Compound	Symmetry	System	Theory	Remark	Result
CsAsH4	C2	-	hybrid DFT (HSE06)	-	theoretical electronic band gap 2.32 eV
In2SnS	I-42d	+4.5% biaxial strain in the (001) plane, other dimensions held	DFT (r2SCAN)	-	mean nearest-neighbor separation 2.778 Å; shortest Sn–neighbor distance in the first coordination shell 2.860 Å; d_max from Sn to its first coordination shell 2.860 Å
Cs4RbKP2	P-62m	-	hybrid DFT (HSE06)	-	theoretical min. direct gap 0.813 eV
LaCdPSe	R-3m	-	DFT-PBEsol	-	G_VRH 13.19 GPa; Hill-averaged Young's modulus 33.86 GPa; stiffness matrix element C11 95.09 GPa; stiffness matrix element C12 37.96 GPa; stiffness matrix element C13 28.91 GPa
PbCd4Se5	Imm2	-	DFT (r2SCAN)	-	CBM effective mass 0.65 m_e
Ta-W-Fe compound Ta2WFe	P4/mmm	without spin polarization	WC	-	theoretical electronic band gap 0.00 eV
Pb2Cd2S3Se	Pmm2	-	DFT (r2SCAN)	-	onset of the high-absorption region (α ≥ 10/μm) 2.420 eV; power reflection coefficient at 589 nm 26.29 %; refractive index n (λ = 589 nm) 3.093; absorption index k at 589 nm 0.180; refractive index n (λ = 193 nm) 1.508; absorption index k at 193 nm 1.859
Ir-Fe compound Ir3Fe	Cmcm	-	DFT-PBEsol	-	average DOS within approximately ±0.4 eV of the Fermi level 1.076 states/eV per atom; largest local spin magnetic moment μ_spin 2.316 μ_B
Sc3BP4	R3m	-	DFT-PBEsol	-	cell volume per atom 21.1 Å³ per atom
Ni-Fe-Co compound Ni3Fe2Co2	Imm2	-	DFT (r2SCAN)	-	total magnetic moment per atom 1.59 μB/atom
Sc2SiSe	R-3m	-	SCAN+rVV10	-	formation energy per atom -1.31 eV/atom
Ti-Al-Mo compound TiAlMo5	Fmm2	under an applied pressure of 3 GPa	DFT (r2SCAN)	-	average DOS within approximately ±0.2 eV of the Fermi level 0.666 states/eV per atom
YPd5S (yttrium palladium sulfide)	P4/mmm	-	HSEsol	-	theoretical electronic band gap 0.00 eV
TiCoBi	F-43m	-	DFT (LDA)	-	theoretical electronic band gap 0.97 eV
Mg-La-Co-Ag compound MgLa2CoAg	P4/mmm	-	SCAN	-	average DOS within approximately ±0.2 eV of the Fermi level 0.598 states/eV per atom
Pb3Sn3Se5Te	C2/m	-	DFT (r2SCAN)	-	cell volume per atom 29.3 Å³ per atom
MnCrF5	C2/c	-	DFT (r2SCAN)	doubtful	CBM effective mass 1.91 m_e
Ti4Ni4GeSi3	Pm	-1% strain applied along the [100] axis	DFT (LDA)	-	theoretical electronic band gap 0.00 eV
PbTi2SiO6	Fm-3m	under an applied pressure of 8 GPa	DFT (LDA)	-	directionally averaged hole effective mass (harmonic mean) 0.377 m_e
Sr3Hg2P4 (strontium mercury phosphide)	C2/m	using the Sr3Zn2P4 cell parameters	DFT (r2SCAN)	-	G_VRH 39.10 GPa; Hill-averaged Young's modulus 100.5 GPa; VRH Poisson's ratio 0.285; vL (polycrystal) 4.526 km s⁻¹; transverse acoustic velocity vT in polycrystalline form 2.483 km s⁻¹; elastic Debye temperature θD 290.1 K
Sr4MgTe5 (strontium magnesium telluride)	I4/mmm	-	OFR2	-	directionally averaged hole effective mass (harmonic mean) 0.440 m_e
CoSnH6	R-3	-	N12	-	cell volume per atom 7.6 Å³ per atom
Ti-Mg compound Ti5Mg4	I4/mmm	-	MACE-MPA-0 (machine-learned potential)	-	cell volume per atom 19.1 Å³ per atom
HfV2SnS8	P2/m	no spin	SCAN+rVV10	doubtful: it includes the strain energy of another functional's geometry	ΔE with respect to the FM-initialized state 271.8 meV per V atom